alpha-PbO2-type titanium(IV) oxide
functional: r²SCAN
electron-phonon contribution to the band gap temperature coefficient at 300 K (fixed lattice): -0.48 meV/K
zero-point vibrational correction to the bandgap without lattice expansion: -492 meV
vibrational correction to the static bandgap at 300 K without lattice expansion: -549 meV

ordered Mg0.5Cd0.5Te [R3m, #160]
functional: r²SCAN
thermal-expansion term (dE_g/dT)_TE at 300 K: -0.07 meV/K
thermal-expansion term of the zero-point band-gap renormalisation: -15 meV
band gap shift at 300 K due to zero-point and thermal lattice expansion: -26 meV

AgCuCdSiS4 [I-4]
functional: r²SCAN
thermal-expansion term (dE_g/dT)_TE at 300 K: -0.09 meV/K
thermal-expansion term of the zero-point band-gap renormalisation: -23 meV
band gap shift at 300 K due to zero-point and thermal lattice expansion: -39 meV

ordered Mg0.75Cd0.25Se [P-43m, #215]
functional: r²SCAN
thermal-expansion term (dE_g/dT)_TE at 300 K: -0.05 meV/K
thermal-expansion term of the zero-point band-gap renormalisation: -19 meV
band gap shift at 300 K due to zero-point and thermal lattice expansion: -24 meV

Ge1 In1 Te3 [P-31m, #162]
functional: r²SCAN
electron-phonon contribution to the band gap temperature coefficient at 300 K (fixed lattice): -0.19 meV/K
zero-point vibrational correction to the bandgap without lattice expansion: -31 meV
vibrational correction to the static bandgap at 300 K without lattice expansion: -74 meV

sulvanite-type copper tantalum telluride
functional: r²SCAN
electron-phonon contribution to the band gap temperature coefficient at 300 K (fixed lattice): -0.25 meV/K
zero-point vibrational correction to the bandgap without lattice expansion: -21 meV
vibrational correction to the static bandgap at 300 K without lattice expansion: -81 meV

dimagnesium tricarbide (Mg2C3) [Pnnm, #58]
functional: r²SCAN
electron-phonon contribution to the band gap temperature coefficient at 300 K (fixed lattice): -0.39 meV/K
zero-point vibrational correction to the bandgap without lattice expansion: -288 meV
vibrational correction to the static bandgap at 300 K without lattice expansion: -346 meV

tetragonal barium dioxide
functional: r²SCAN
temperature derivative of the energy gap at 300 K: -0.08 meV/K
energy gap shift due to zero-point motion: -359 meV
vibrational correction to the energy gap at 300 K including zero-point motion: -343 meV
change in band gap from 0 to 300 K: 16 meV
mean optical dielectric constant: 3.40

β-NaFeO2-type cadmium germanium nitride
functional: r²SCAN
thermal-expansion term (dE_g/dT)_TE at 300 K: -0.10 meV/K
thermal-expansion term of the zero-point band-gap renormalisation: -45 meV
band gap shift at 300 K due to zero-point and thermal lattice expansion: -60 meV

Ba3 Se2 Te1 [Immm, #71]
functional: r²SCAN
electron-phonon contribution to the band gap temperature coefficient at 300 K (fixed lattice): -0.44 meV/K
zero-point vibrational correction to the bandgap without lattice expansion: -98 meV
vibrational correction to the static bandgap at 300 K without lattice expansion: -193 meV

Ba3 Na1 Nb1 O6 [R-3c, #167]
functional: r²SCAN
electron-phonon contribution to the band gap temperature coefficient at 300 K (fixed lattice): -0.71 meV/K
zero-point vibrational correction to the bandgap without lattice expansion: -531 meV
vibrational correction to the static bandgap at 300 K without lattice expansion: -645 meV

silver sesquioxide (Ag2O3) [Fdd2, #43]
functional: r²SCAN
temperature derivative of the energy gap at 300 K: -0.28 meV/K
energy gap shift due to zero-point motion: -83 meV
vibrational correction to the energy gap at 300 K including zero-point motion: -133 meV
change in band gap from 0 to 300 K: -50 meV
mean optical dielectric constant: 11.40

ordered LiTa0.75Nb0.25O3 [R3, #146]
functional: r²SCAN
temperature derivative of the energy gap at 300 K: -1.07 meV/K
energy gap shift due to zero-point motion: -695 meV
vibrational correction to the energy gap at 300 K including zero-point motion: -876 meV
change in band gap from 0 to 300 K: -181 meV
mean optical dielectric constant: 4.70

SrTaSbO6 [P-31c]
functional: r²SCAN
temperature derivative of the energy gap at 300 K: -0.92 meV/K
energy gap shift due to zero-point motion: -615 meV
vibrational correction to the energy gap at 300 K including zero-point motion: -776 meV
change in band gap from 0 to 300 K: -161 meV
mean optical dielectric constant: 3.60

scheelite-type yttrium vanadate
functional: r²SCAN
electron-phonon contribution to the band gap temperature coefficient at 300 K (fixed lattice): -0.75 meV/K
zero-point vibrational correction to the bandgap without lattice expansion: -610 meV
vibrational correction to the static bandgap at 300 K without lattice expansion: -722 meV

B6 Ba3 Ge2 O16 [P-1, #2]
functional: r²SCAN
electron-phonon contribution to the band gap temperature coefficient at 300 K (fixed lattice): -1.32 meV/K
zero-point vibrational correction to the bandgap without lattice expansion: -827 meV
vibrational correction to the static bandgap at 300 K without lattice expansion: -1083 meV

Be1 O4 Zn3 [Pmn2_1, #31]
functional: r²SCAN
thermal-expansion term (dE_g/dT)_TE at 300 K: -0.04 meV/K
thermal-expansion term of the zero-point band-gap renormalisation: -25 meV
band gap shift at 300 K due to zero-point and thermal lattice expansion: -30 meV

Cu2BeSnTe4 [I-4]
functional: r²SCAN
thermal-expansion term (dE_g/dT)_TE at 300 K: -0.02 meV/K
thermal-expansion term of the zero-point band-gap renormalisation: -6 meV
band gap shift at 300 K due to zero-point and thermal lattice expansion: -8 meV

Cu2CdSiTe2Se2 [Fmm2]
functional: r²SCAN
temperature derivative of the energy gap at 300 K: -0.21 meV/K
energy gap shift due to zero-point motion: -40 meV
vibrational correction to the energy gap at 300 K including zero-point motion: -82 meV
change in band gap from 0 to 300 K: -42 meV
mean optical dielectric constant: 9.70

B2 Ba2 Mg1 S6 [C2/m, #12]
functional: r²SCAN
temperature derivative of the energy gap at 300 K: -0.44 meV/K
energy gap shift due to zero-point motion: -196 meV
vibrational correction to the energy gap at 300 K including zero-point motion: -272 meV
change in band gap from 0 to 300 K: -76 meV
mean optical dielectric constant: 4.70

monoclinic gallium sesquiselenide
functional: r²SCAN
temperature derivative of the energy gap at 300 K: -0.69 meV/K
energy gap shift due to zero-point motion: -94 meV
vibrational correction to the energy gap at 300 K including zero-point motion: -250 meV
change in band gap from 0 to 300 K: -156 meV
mean optical dielectric constant: 6.90
measured: Ga2Se3 (phase not stated): electronic permittivity 8.9

ordered Ga0.875Al0.125Sb [F-43m, #216]
functional: r²SCAN
thermal-expansion term (dE_g/dT)_TE at 300 K: -0.11 meV/K
thermal-expansion term of the zero-point band-gap renormalisation: -24 meV
band gap shift at 300 K due to zero-point and thermal lattice expansion: -42 meV